* La2CeN3 [C2/c]: r²SCAN D(E_F) 0.57 per eV per atom
* Al1 P2 Sc6 Se3 [C2/m, no. 12]: r²SCAN D(E_F) 0.32 per eV per atom
* Ag5 Pd6 Pt1 [Immm, no. 71]: r²SCAN D(E_F) 0.69 per eV per atom
* C1 Sc8 Se3 Te3 [R-3m, no. 166]: r²SCAN D(E_F) 0.53 per eV per atom
* B2 Co1 Ir5 Sc2 [P4/mbm, no. 127]: r²SCAN D(E_F) 0.26 per eV per atom
* Nb1 Ti3 [Pmmn, no. 59]: r²SCAN D(E_F) 1.14 per eV per atom
* Ga3 Pt1 Zr4 [Pmm2, no. 25]: r²SCAN D(E_F) 0.60 per eV per atom
* As1 N1 O1 U2 [P3m1, no. 156]: r²SCAN D(E_F) 0.35 per eV per atom
* Ag6 Au5 Zn1 [Immm, no. 71]: r²SCAN D(E_F) 0.26 per eV per atom
* Ca3Pd7As4 [C2/m]: r²SCAN D(E_F) 0.45 per eV per atom
* Ir1 Si1 V1 [P-6m2, no. 187]: r²SCAN D(E_F) 0.64 per eV per atom
* Rh9 Sn1 Ti2 [P4/mmm, no. 123]: r²SCAN D(E_F) 0.78 per eV per atom
* Ag1 Ba4 Te3 [Pmmm, no. 47]: r2SCAN+rVV10 D(E_F) 0.70 per eV per atom
* Mg2 Ni1 [I4/mmm, no. 139]: r²SCAN D(E_F) 0.40 per eV per atom
* LaRh2P [Cmcm]: r²SCAN D(E_F) 0.46 per eV per atom
* Ga3 Mg3 Pd2 [Cmcm, no. 63]: r²SCAN D(E_F) 0.32 per eV per atom